Computed values

amorphous Ge50Si14Se36 by r2SCAN with HSE06's shift (remark: a learned potential made the glass) -> refractive index at 1550 nm 3.869
a-Al₂O₃-TiO₂-Ta₂O₅ (molar ratio 41.6:54:4.4) by r2SCAN+rVV10 (remark: a learned potential made the glass) -> density 3.923 g/cm³, Young's modulus 136 GPa, mean coordination of the cations 5.03, mean bond length 1.876 Å, formation energy -3.23 eV/atom
amorphous In57Al30Zr13 oxide by r2SCAN+rVV10 (remark: a learned potential made the glass) -> density 5.709 g/cm³, Young's modulus 120 GPa, mean coordination of the cations 5.38, mean bond length 2.060 Å, formation energy -2.47 eV/atom
amorphous Al51Y28Si21 oxide by r2SCAN+rVV10 (remark: a learned potential made the glass) -> density 3.634 g/cm³, Young's modulus 113 GPa, mean coordination of the cations 4.90, mean bond length 1.952 Å, formation energy -3.37 eV/atom
a-HfO₂-La₂O₃-SiO₂ (molar ratio 59.4:14.3:26.3) by r2SCAN (remark: a learned potential made the glass) -> static dielectric constant 16.3
amorphous Ge43S40Te17 by r2SCAN with HSE06's shift (remark: a learned potential made the glass; this method failed a lab check: Tauc gap, between like materials) -> calculated Tauc gap 0.929 eV
amorphous Fe₄₃Co₄₀B₁₇ alloy by r2SCAN (remark: a learned potential made the glass) -> density 7.878 g/cm³, mean coordination 12.4, mean bond length 2.462 Å, formation energy 0.0133 eV/atom
a-B₁₅C₁₄N₁₃Si₅₈ (density 2.131 g/cm³) by r2SCAN+rVV10 (remark: a learned potential made the glass) -> Young's modulus 119 GPa, mean bond length 2.038 Å, formation energy 0.0908 eV/atom, pressure -4.6 GPa
a-Ta₂O₅-TiO₂-GeO₂ (molar ratio 55:26.4:18.6) by r2SCAN+rVV10 (remark: a learned potential made the glass) -> density 6.468 g/cm³, Young's modulus 85.8 GPa, mean coordination of the cations 5.35, mean bond length 1.924 Å, formation energy -2.91 eV/atom
amorphous Si66Na34 oxide by r2SCAN+rVV10 (remark: a learned potential made the glass) -> density 2.347 g/cm³, Young's modulus 52.5 GPa, mean coordination of the cations 4.35, mean bond length 1.948 Å, formation energy -2.80 eV/atom
a-B₂O₃-SiO₂ (molar ratio 43.9:56.1) by r2SCAN (remark: a learned potential made the glass) -> static dielectric constant 3.49
a-HfO₂-SiO₂-MgO (molar ratio 74:18:8) by r2SCAN (remark: a learned potential made the glass) -> static dielectric constant 16.3